Computed values

Compound	Space group	Case	Functional	Remark	Enthalpy of formation [eV/atom]
Ni3 Sb4 Sr2 Zr1	#115	-	AM05	-	-0.57
Ge1 P1 Pt5	#123	-	hybrid DFT (HSE06)	doubtful: it includes the strain energy of another functional's geometry	-0.45
Au1 Ni1 P1	#129	-	DFT (LDA)	-	-0.10
Mo2 S8 Ta1 Ti1	#187	-	TPSS	doubtful: it includes the strain energy of another functional's geometry	-0.97
Ge1 Sn1	#216	-	MS2	doubtful: it includes the strain energy of another functional's geometry	0.03
La1 Ni2 S4	#88	ferromagnetic	optB88-vdW	doubtful: it includes the strain energy of another functional's geometry	-1.07
Au2 La1 Li1 Zn2	#12	-	SevenNet-l3i5 (machine-learned potential)	-	-0.55
In4 S3 Se5	#8	Cm-ordered, unlike-pair fraction 33%	r2SCAN+D3(BJ)	-	-0.56
Cd1 Ga4 P4 S1	#160	-	DFT (r2SCAN)	-	-0.56
tetragonal Bi$_4$Ti$_3$O$_{12}$	-	-	MS1	doubtful: it includes the strain energy of another functional's geometry	-2.09
CoNi3GeSi3	Pm	-	r2SCAN+rVV10	doubtful: it includes the strain energy of another functional's geometry	-0.43
C$_6$H$_8$In$_2$O$_4$	#2	-	DFT (LDA)	doubtful: it includes the strain energy of another functional's geometry	-0.58